amorphous phase of InGaZnO₄ (270 K/ps quench), O atom (bonded to 3 In and 1 Ga; 2.78 Å from the defect) at interstitial H (charge -1; as H on metal; nearest metals Zn at 1.7 Å, In at 1.9 Å, Zn at 2.6 Å, Ga at 2.8 Å and Ga at 3.0 Å) | r²SCAN (remark: such values missed their lab check; a learned potential made the glass; usually not the lowest form at this charge) | C_Q(¹⁷O): -2.87 MHz | quadrupolar asymmetry: 0.43